First-principles data

1. a-In–Ga–Zn–O with cation ratio In:Ga:Zn = 1:1:2, O atom (bonded to 3 In and 1 Zn; 3.08 Å from the defect) at an O vacancy holding one H (charge -1; as H on metal; the missing O was bonded to 1 In and 2 Zn; nearest metals Zn at 1.9 Å, Zn at 2.3 Å, Zn at 2.9 Å, In at 2.9 Å and Zn at 3.3 Å): LAK on r²SCAN geometries (remark: such values missed their lab check; a learned potential made the glass; it may ionize in a larger cell; metals trap two of the electrons, and in HSE06 such forms are almost never as stable as charge +1; includes a lasting rearrangement of the glass) C_Q(¹⁷O) -2.23 MHz